Relaxed structures from a DFT study of Ta on Hf's site next to a vacancy of O in HfZrO4 (Pc); polar orthorhombic phase, Hf and Zr in alternate (001) planes, on the O site with 2 Hf and 2 Zr at a mean 2.19 Å

They can include metastable forms, forms that only their symmetry keeps from distorting, and reference structures, such as a clean host or a free molecule. Many lattices were held, and may come from another functional. Learned potentials proposed many of the starting structures, and made any amorphous part.

A supercell with the defect (23 Hf, 95 O, 1 Ta and 24 Zr atoms, net moment 1 μB), relaxed in HSE06:
143
Lattice="-5.2731 -10.1022 5.0861 -5.25 5.0511 -10.1482 5.2808 -5.0511 -10.1641" pbc="T T T"
Zr -0.137 -1.178 -17.797
O -1.394 -4.876 -16.482
O -1.389 0.178 -16.51
O -0.703 -2.199 -15.977
Hf -2.431 -6.225 -15.213
Hf 0.199 -3.868 -15.23
Hf -2.43 -1.18 -15.236
O -3.798 -5.226 -13.959
O -1.173 -4.885 -13.973
O -3.808 -0.189 -13.965
O -1.176 0.171 -13.983
O -4.532 -7.922 -13.472
O -1.894 -7.228 -13.427
O -4.545 -2.872 -13.423
O 0.722 -2.868 -13.43
O -1.907 -2.188 -13.442
Zr -2.782 -8.907 -12.72
Zr -5.391 -6.266 -12.686
Zr -0.127 -6.233 -12.682
Zr -2.771 -3.862 -12.68
Zr 2.504 -3.855 -12.694
Zr -0.142 -1.183 -12.691
Zr -2.785 1.184 -12.7
O -4.028 -10.284 -11.453
O -1.4 -9.913 -11.418
O -4.031 -5.234 -11.405
O 1.251 -5.23 -11.415
O -1.393 -4.867 -11.413
O 3.898 -4.864 -11.412
O -4.032 -0.168 -11.405
O -1.407 0.182 -11.413
O -3.351 -7.898 -10.904
O -5.982 -7.256 -10.874
O -0.706 -7.239 -10.873
O 1.921 -2.857 -10.881
O -3.346 -2.848 -10.878
O -5.979 -2.198 -10.858
O -0.712 -2.199 -10.881
O -3.379 2.257 -10.93
Hf -2.44 -11.271 -10.167
Hf -5.069 -8.929 -10.158
Hf 0.192 -8.918 -10.15
Hf -2.442 -6.228 -10.15
Hf 2.828 -6.224 -10.157
Hf 0.194 -3.875 -10.15
Hf -5.08 -3.884 -10.14
Hf -2.438 -1.178 -10.145
Hf -5.081 1.178 -10.146
O -3.819 -10.278 -8.907
O -1.188 -9.923 -8.894
O -3.815 -5.23 -8.882
O 1.453 -5.224 -8.893
O -6.448 -4.881 -8.882
O -1.185 -4.873 -8.888
O 4.101 -4.863 -8.943
O -3.816 -0.172 -8.886
O -6.447 0.192 -8.877
O -1.179 0.174 -8.885
O -1.924 -12.278 -8.367
O -4.546 -7.922 -8.363
O -7.169 -7.252 -8.358
O -1.921 -7.237 -8.357
O 3.341 -7.221 -8.356
O 0.711 -2.868 -8.356
O -4.536 2.197 -8.364
O 0.712 -7.913 -8.348
O -4.556 -2.868 -8.346
O -7.205 -2.15 -8.32
O -1.919 -2.181 -8.348
Zr -0.157 -11.289 -7.617
Zr -2.778 -8.921 -7.611
Zr 2.488 -8.914 -7.611
Zr -5.424 -6.245 -7.606
Zr -0.151 -6.234 -7.605
Zr -2.786 -3.863 -7.601
Zr 2.487 -3.862 -7.617
Zr -5.423 -1.188 -7.604
Zr -0.145 -1.189 -7.598
Zr -2.783 1.171 -7.592
Zr -8.092 -3.847 -7.545
O -4.036 -10.289 -6.335
O 1.232 -10.316 -6.329
O -1.402 -9.938 -6.331
O -4.07 -5.223 -6.325
O 1.224 -5.232 -6.335
O -6.753 -4.926 -6.328
O -1.423 -4.879 -6.329
O -4.05 -0.181 -6.325
O -1.411 0.174 -6.326
O -0.726 -12.357 -5.824
O -3.346 -7.907 -5.805
O 1.914 -7.915 -5.801
O -5.973 -7.273 -5.789
O -0.718 -7.259 -5.8
O 1.916 -2.853 -5.806
O -3.356 -2.848 -5.786
O -6.013 -2.229 -5.806
O -0.726 -2.208 -5.801
O -3.352 2.197 -5.797
O -8.626 -2.926 -5.72
Ta 0.213 -14.033 -5.164
Hf -2.431 -11.297 -5.064
Hf -5.069 -8.94 -5.063
Hf 0.187 -8.933 -5.069
Hf -2.449 -6.235 -5.063
Hf -5.081 -3.871 -5.054
Hf 0.188 -3.87 -5.062
Hf -7.686 -6.271 -5.029
Hf -2.44 -1.18 -5.05
O -9.096 -5.206 -3.9
O -3.815 -10.289 -3.799
O -1.176 -9.941 -3.811
O -3.816 -5.226 -3.802
O -6.447 -4.877 -3.799
O -1.189 -4.879 -3.805
O -3.819 -0.168 -3.804
O -1.182 0.194 -3.802
O -1.928 -12.281 -3.267
O -4.554 -7.923 -3.272
O -1.92 -7.243 -3.276
O -4.552 -2.864 -3.275
O 0.706 -2.869 -3.283
O -7.191 -7.235 -3.244
O -1.921 -2.16 -3.25
Zr -2.778 -8.925 -2.522
Zr -5.402 -6.234 -2.517
Zr -0.154 -6.243 -2.522
Zr -2.772 -3.857 -2.524
Zr -0.123 -1.139 -2.495
O -1.415 -9.926 -1.251
O -4.047 -10.288 -1.211
O -4.05 -5.228 -1.245
O -1.419 -4.874 -1.248
O -3.355 -7.903 -0.734
O -5.996 -7.255 -0.728
O -3.359 -2.849 -0.72
O -0.726 -2.197 -0.707
Hf -2.451 -11.278 0.024
Hf -5.091 -8.908 0.019
Hf -2.466 -6.233 0.025
O -3.832 -5.199 1.271
O -3.834 -10.31 1.375
O -4.546 -7.852 1.73
